crystal; symmetry; case; theory; remark; result
Ba1 Bi1 La1 O6 Sr1; Cm, No. 8; -; GGA-PBEsol; -; formation enthalpy -2.48 eV per atom
C8H12N4; P-1, No. 2; under 2 GPa pressure; HSE06+D3(BJ); without LO-TO splitting; ω_max(Γ) 3213 cm-1
SrTiF6; R-3m; -; r²SCAN; -; "elastic tensor component C13 35.52 GPa; elastic tensor component C33 132.2 GPa; elastic tensor component C44 21.66 GPa; VRH Poisson's ratio 0.343; polycrystalline longitudinal elastic wave velocity vl 4.970 km s⁻¹; transverse sound velocity vt of the polycrystalline aggregate 2.428 km s⁻¹"
Al1 Mg6 Zn1; P4/mmm, No. 123; -; r²SCAN; -; density of states within about 0.2 eV of the Fermi energy 0.364 states/eV per atom